formula	case	functional	remark	quadrupole coupling C_Q of ⁷¹Ga [MHz]
a-InGaZnO₄ model prepared by cooling at 3 K/ps	Ga atom (bonded to 5 O; 3.36 Å from the defect) at an O vacancy holding one H (charge +1; as H on metal; the missing O was bonded to 3 In; nearest metals In at 2.1 Å, In at 2.1 Å, In at 2.2 Å, Zn at 2.9 Å and Ga at 3.4 Å)	HSE06 on r2SCAN geometries	such values missed their lab check; a learned potential made the glass	-22.1